{"compound": "dreyerite (BiVO4)", "system": "point defect As_V, 1 in 6", "method": "DD-PBE0", "calculated widest gap near the Fermi level [eV]": 4.050, "calculated gap between filled and empty levels [eV]": 4.050}
{"compound": "ZrPt2S3Se3", "space_group": "P3m1", "method": "r2SCAN+D3(BJ)", "lattice constant a [Å]": 7.316, "lattice constant c [Å]": 16.59}
{"compound": "Ag2In4BiSbTe4", "space_group": "C222", "method": "DFT (LDA)", "shear modulus (Hill average) [GPa]": 16.42, "Young's modulus (Hill average) [GPa]": 44.06, "highest zone-centre vibration of the computed cell [cm⁻¹]": 179.4, "Poisson's ratio (Hill average)": 0.342, "longitudinal speed of sound in a polycrystal [km/s]": 3.300, "transverse speed of sound in a polycrystal [km/s]": 1.617}
{"compound": "Hf6SnC", "space_group": "R-3", "system": "(11-20) surface, 12.7 Å film", "method": "DFT-r2SCAN", "mean distance to the nearest neighbour [Å]": 2.316, "distance between the film's outermost nuclei [Å]": 11.69, "shortest distance between two atoms [Å]": 2.100}
{"compound": "CaAg2S2 (11-20) surface", "space_group": "P-3m1, No. 164", "system": "8.3 Å film", "method": "DFT-r2SCAN", "surface energy [J/m²]": 0.68}
{"compound": "Sc2Ge2Te5 (010) surface", "space_group": "Cm, No. 8", "system": "11.7 Å film", "method": "DFT-PBEsol", "surface energy [J/m²]": 0.27}
{"compound": "In2AlN2As (100) surface", "space_group": "Imm2, No. 44", "system": "3.7 Å film", "method": "r2SCAN+SOC", "surface energy [J/m²]": 0.67}
{"compound": "HfZrBiSb", "system": "(11-20) film, about 10 Å thick, with Sn for the outermost Bi", "method": "DFT-HSE06", "calculated band gap [eV]": 0.00}
{"compound": "SrZnSi (11-20) surface", "space_group": "P63/mmc, No. 194", "system": "8.5 Å film", "method": "DFT-HSE06", "ionization potential [eV]": 3.69}
{"compound": "NiAgBi2 (11-20) surface", "space_group": "P-3m1, No. 164", "system": "12.9 Å film", "method": "DFT-PBEsol", "work function [eV]": 4.35}
{"compound": "AlO", "space_group": "I4/mmm, No. 139", "method": "SG4", "elastic constant C11 [GPa]": 171.5, "elastic constant C12 [GPa]": 217.3, "elastic constant C13 [GPa]": 63.50, "elastic constant C33 [GPa]": 205.7, "elastic constant C44 [GPa]": 44.07}
{"compound": "LiZrPdAl", "space_group": "F-43m, No. 216", "system": "point defect Mg_Li, 1 in 8", "method": "DFT-PBEsol", "calculated widest gap near the Fermi level [eV]": 0.503, "calculated gap between filled and empty levels [eV]": 0.000}